the reaction Ni(acac)2(g) + Si2H6(g) → Ni(s) + 2 SiH3OC(CH3)(CHC(CH3)(O))(g) (acac: acetylacetonate) was studied in ωB97M-V with measured sublimation enthalpies (remark: this method missed its lab check), where its reaction enthalpy at 298 K equals -1.39 eV.